When cubic Lu6AlGaN2 (Fm-3m) (in the unit cell of Sc6AlGaN2) is calculated with LDA, the electronic DOS in a window of about ±0.2 eV centered on the Fermi energy is 0.302 states/eV per atom.
When hexagonal WSn (P6/mmm) is calculated with GGA-PBEsol, the ΔHf is 0.35 eV/atom.
We ran PET-OMAD-S (machine-learned potential) on Cs3Rb5Se4 (Pm) and found that its volume is 39.9 Å³/atom.
We ran PET-OMat-S (machine-learned potential) on tetragonal IrPt (I4_1/amd) and found that its volume is 15.0 Å³/atom.
We ran vdW-DF-C09 on rhombohedral Hf2V3Pt (R-3m) and found that its electronic DOS in a window of about ±0.2 eV centered on the Fermi energy is 0.837 states/eV per atom.
When monoclinic NaLi3B2F10 (C2/m) (biaxial ε∥ = -0.5%, (001) plane) is calculated with HISS, the volume is 10.9 Å³/atom.
We ran optB88-vdW on monoclinic Ge7S2Se2Te3 (C2/m) and found that its volume is 25.1 Å³/atom.
We ran GGA-PBEsol on wolframite InTaO4 ([100], [010] shear strain component = +4.5%) and found that its E_strained − E_unstrained is 5.461 meV per atom and its shearing stress (τ) is 3.213 GPa.
We ran PET-OMat-S+D3(BJ) (machine-learned potential) on SrCdAsI (R-3m) and found that its single-crystal elastic constant C44 is 8.97 GPa and its Poisson's ratio (Voigt–Reuss–Hill average) is 0.266.
When monoclinic TaVMo2 (C2/m) is calculated with SevenNet-0 (machine-learned potential) (remark: without LO-TO splitting), the highest Γ-point phonon frequency is 211 cm^-1.
When tetragonal Ba2P (I4/mmm) is calculated with LDA, the electronic DOS in a window of about ±0.2 eV centered on the Fermi energy is 0.524 states/eV per atom.
When tetragonal CaRhNiSi2 (I-4m2) is calculated with r²SCAN, the ΔHf is -0.82 eV/atom.